Q: What does r2SCAN meta-GGA give for Y10NiSi5 (space group Fmm2)?
A: The plasma frequency is 1.45 eV, the rms Fermi velocity is 1.73 ×10⁵ m/s, the resistivity times mean free path is 44.2 ×10⁻¹⁶ Ω m², the lowest plasma frequency is 1.40 eV, the highest plasma frequency is 1.52 eV and the resistivity times mean free path along best axis is 39.0 ×10⁻¹⁶ Ω m².

Q: What does r2SCAN+rVV10 give for TlKTe (space group Pnma, no. 62)?
A: The field gradient Vzz (K) is 1.18 ×10²¹ V/m², the field gradient's asymmetry (K) is 0.30, the quadrupole coupling size (K) is 1.71 MHz, the highest NQR line (K) is 0.870 MHz, the field gradient Vzz (Tl) is 3.37 ×10²¹ V/m² and the field gradient's asymmetry (Tl) is 0.89.

Task: estimate the r2SCAN shifted to the HSE06 gap + SOC result for TlPb2Br5 (thallium dilead pentabromide) (space group I4/mcm, no. 140).
Answer: refractive index at long wavelengths 2.43, electronic permittivity 5.89, refractive index at 589 nm 2.61, birefringence at long wavelengths 0.064, birefringence at 589 nm 0.080 and Abbe number 9.5

Task: estimate the r2SCAN+rVV10 result for BiY6As2Te3 (space group C2/m, no. 12).
Answer: bulk modulus 69 GPa

Task: estimate the r2SCAN + SOC result for UFr2O2S2 (space group C2/m, no. 12).
Answer: r2SCAN gap with the coupling 1.29 eV

Q: What does r2SCAN meta-GGA give for Ni5Pu (space group P6/mmm, no. 191)?
A: The sizes of spin moments (with spin-orbit coupling, Pu) is 4.39 μB, the sizes of spin moments (with spin-orbit coupling, Ni) is 0.51 μB and the net spin moment (with spin-orbit coupling) is 2.73 μB per formula unit.

Task: estimate the r2SCAN meta-GGA result for 6R-calcium digermanide (space group R-3m, no. 166).
Answer: shear modulus 39.5 GPa, Young's modulus 96.2 GPa, Poisson ratio 0.22, density 4.39 g/cm³, hydrostatic bulk modulus 56.5 GPa and universal anisotropy index 0.31

Q: What does r2SCAN+rVV10 give for Cs2PaPu2Se6 (space group C2/m)?
A: The volume is 36 Å³ per atom.

Q: What does r2SCAN shifted to the HSE06 gap give for Nb2Ru2SbAs (space group Pm)?
A: The refractive index at 589 nm (along b) is 5.62, the refractive index at 589 nm (at 16° from a) is 5.63 and the refractive index at 589 nm (at 35° from c) is 5.67.

Task: estimate the r2SCAN meta-GGA result for MnNi2 (space group C2/m).
Answer: mean Bader basin volume (Mn) 10.6 Å³ and mean Bader basin volume (Ni) 12.1 Å³

Q: What does r2SCAN meta-GGA give for Cu2Pd5Nb (space group I4/mmm, no. 139)?
A: The mean Bader charge (Nb) is 1.53 e, the mean Bader charge (Pd) is -0.38 e and the mean Bader charge (Cu) is 0.19 e.

Q: What does r2SCAN meta-GGA give for Ta2Ti4C3As3 (space group C2/c, no. 15)?
A: The mean Bader charge (Ti) is 1.59 e, the mean Bader charge (Ta) is 1.67 e, the mean Bader charge (C) is -2.01 e and the mean Bader charge (As) is -1.22 e.